Calculations on 1T-PtTe$_2$ with LDA (VWN) yield a DOS within ~0.2 eV of E$_F$ of 0.424 states/eV per atom and a mean Fermi speed of 6.021 10⁵ m/s. With PET-OMat-S (machine-learned potential), we obtain for ReO3-type WO$_3$ (biaxially strained by -1.5% in the (001) plane) a lowest optical phonon frequency at Γ (imaginary shown as negative) of -130.4 cm-1. Calculations on trigonal YbZn2Sb2 (ytterbium zinc antimonide) in P-3m1 (cell parameters taken from YbMg2Sb2) with DFT (PBEsol) yield a DOS within ~0.2 eV of E$_F$ of 0.091 states/eV per atom, a Voigt–Reuss–Hill shear modulus of 18.23 GPa, a modulus of elasticity (Hill average) of 45.16 GPa, an elastic stiffness c11 of 61.35 GPa, an elastic stiffness c12 of 12.56 GPa and an elastic stiffness c13 of 15.33 GPa. Calculations on Co6SnGeC2 in P4/mmm with PET-OMat-S (machine-learned potential) (remark: without LO-TO splitting) yield a highest optical phonon frequency at Γ of 684 cm-1.